{"formula": "Ni2Ga (10-10) surface", "sg": "#194", "case": "terminated by NiGa over 2 Ni", "xc": "DFT (r2SCAN)", "work function φ [eV]": 4.69}
{"formula": "Sr3FeRhO7 (103) surface", "sg": "#107", "case": "terminated by O over Sr", "xc": "DFT (r2SCAN)", "work function φ [eV]": 3.67}
{"formula": "CoIr", "sg": "I41/amd", "case": "(112) surface, ending in CoIr over CoIr", "xc": "DFT (r2SCAN)", "work function φ [eV]": 5.22}
{"formula": "YPd2GeSi (101) surface", "sg": "#107", "case": "terminated by Y over Pd", "xc": "DFT (r2SCAN)", "work function φ [eV]": 2.62}
{"formula": "cubic quadruple perovskite BiMn7O12 (100) surface", "case": "terminated by a half-occupied layer of O over 2 O and 4 Mn", "xc": "DFT (r2SCAN)", "work function φ [eV]": 4.63}
{"formula": "L21 Pd2ZrSn (111) surface", "case": "terminated by Pd over Zr", "xc": "DFT (r2SCAN)", "work function φ [eV]": 4.42}
{"formula": "Sc5Si2Te (110) surface", "sg": "#140", "case": "terminated by Sc2Te2 over 2 Sc", "xc": "DFT (r2SCAN)", "work function φ [eV]": 3.02}
{"formula": "V6MnGa (100) surface", "sg": "#200", "case": "terminated by a half-occupied layer of V over V2Ga", "xc": "DFT (r2SCAN)", "work function φ [eV]": 4.05}
{"formula": "TaMn2 Laves phase (10-11) surface", "case": "terminated by 2 Mn over Mn", "xc": "DFT (r2SCAN)", "work function φ [eV]": 4.44}
{"formula": "CdGa4Sb4S (01-120) surface", "sg": "#160", "case": "terminated by a half-occupied layer of CdS over Ga4Sb4", "xc": "r²SCAN+rVV10", "work function φ [eV]": 4.46}
{"formula": "Ca3BiO6 (11-20) surface", "sg": "#148", "case": "terminated by O over O", "xc": "DFT (r2SCAN)", "work function φ [eV]": 6.02}
{"formula": "MnFeSi (11-21) surface", "sg": "#189", "case": "terminated by Si over Fe", "xc": "DFT (r2SCAN)", "work function φ [eV]": 4.56}